Simulation summary

PBEsol (partly with r2SCAN force constants) + T-matrix and Boltzmann transport predicts that the Zn(Al) defect in alpha-alumina (charge state -1, free-carrier scattering neglected, defect concentration 1 × 10²⁰ cm⁻³, T = 300 K, RTA) (remark: the same calculation in r2SCAN missed its lab check on dopants that give free carriers; the defect's scattering is probably a little low) has a frequency at which the cumulative κL reaches 50% of its total of 4.3 THz and a mean free path below which phonons carry 50% of the heat of 41 nm.
r2SCAN + T-matrix and Boltzmann transport predicts that the Nb(C) defect in cubic diamond (carbon) (within the relaxation time approximation at 300 K, 1 × 10^20 defects per cm^3, each with charge -1 and 2 unpaired electrons, no scattering by free carriers) (remark: this method missed its lab check on dopants that give free carriers; leaves out scattering by the defect's spin or reorientation) has a frequency at which the cumulative κL reaches 50% of its total of 11 THz and a mean free path below which phonons carry 50% of the heat of 160 nm.
PBEsol (partly with r2SCAN force constants) + T-matrix and Boltzmann transport predicts that interstitial Ni in 4H-SiC (P63mc) (4H polytype, neutral, 1e20 defects/cm³, 300 K, relaxation-time approximation) (remark: the same calculation in r2SCAN missed its lab check; from a small supercell, whose images affect the defect strongly) has a frequency at which the cumulative κL reaches 50% of its total of 2.6 THz and a mean free path below which phonons carry 50% of the heat of 810 nm.
PBEsol (partly with r2SCAN force constants) + T-matrix and Boltzmann transport predicts that As on Al's site in wurtzite AlN (P63mc) (charge +2, no free-carrier scattering, 1e20 defects/cm³, 300 K, relaxation-time approximation) (remark: the same calculation in r2SCAN missed its lab check on dopants that give free carriers; the defect's scattering is probably a little low) has a frequency at which the cumulative κL reaches 50% of its total of 3.6 THz and a mean free path below which phonons carry 50% of the heat of 350 nm.
PBEsol (partly with r2SCAN force constants) + T-matrix and Boltzmann transport gives the W(Ga) defect in monoclinic gallium oxide (octahedral Ga site, +3 charge state, phonon-carrier scattering neglected, defect concentration 1×10²⁰ cm⁻³, 300 K, RTA) (remark: the same calculation in r2SCAN missed its lab check on dopants that give free carriers; the defect's scattering is probably a little low; the change in the bonds probably reaches beyond the atoms calculated) a frequency at which the cumulative κL reaches 50% of its total of 2.1 THz and a mean free path below which phonons carry 50% of the heat of 29 nm.
r2SCAN + T-matrix and Boltzmann transport gives interstitial Na in zinc-blende GeSi (F-43m) (ordered model, charge +1, no free-carrier scattering, 1e20 defects/cm³, 300 K, relaxation-time approximation) (remark: this method missed its lab check on dopants that give free carriers; the real, disordered material conducts heat much less well) a frequency at which the cumulative κL reaches 50% of its total of 1.8 THz and a mean free path below which phonons carry 50% of the heat of 1000 nm.
PBEsol (partly with r2SCAN force constants) + T-matrix and Boltzmann transport predicts that the C(Zn) defect in B4 zinc oxide (RTA at 300 K, 1×10²⁰ cm⁻³ defects in the +2 charge state, C displaced from the lattice site on relaxation, without phonon–carrier scattering) (remark: the same calculation in r2SCAN missed its lab check on dopants that give free carriers; the defect's scattering is probably a little low; rough, as an atom is too loosely held to be harmonic) has a frequency at which the cumulative κL reaches 50% of its total of 2.6 THz and a mean free path below which phonons carry 50% of the heat of 16 nm.
r2SCAN + Boltzmann transport (3- and 4-phonon and isotope scattering) predicts that BN (F-43m) (300 K, relaxation-time approximation) has a frequency at which the cumulative κL reaches 10% of its total of 2.6 THz, a frequency at which the cumulative κL reaches 50% of its total of 11 THz and a frequency at which the cumulative κL reaches 90% of its total of 20 THz.